r2SCAN+rVV10 gives the reaction Ga-O-H* + TiCl4 → Ga-O-TiCl3* + HCl (next cycle's ligand exchange; following O-H* + GaMe3 → O-GaMe2* + CH4 and then O-GaMe2* + H2O → O-GaMe(OH)* + CH4 and then O-GaMe(OH)* + H2O → O-Ga(OH)2* + CH4; the grafted Ga is bonded to one O and one OH of the surface) on α-cristobalite SiO2(101) with 4.9 single silanols per nm² (1.63 nm² cell) (remark: this method missed its lab check on barriers; the starting surface has a lower form) a transition-state energy above the adsorbed reactants of 0.76 eV, a transition state energy E_TS referenced to the non-interacting reactants of -0.40 eV, a ΔE‡_rev (adsorbed products → TS) of 0.32 eV and an overall energy barrier including desorption (largest rise from any state to a subsequent one) of 0.76 eV.